Calculated properties

Crystal  Case  Theory  Largest Cl-Ti-Si angle [degrees]
gaseous Ti(SiCl3)Cl3⁻  doublet, anion of: trichloro(trichlorosilyl)titanium  ωB97X-D3(BJ)  105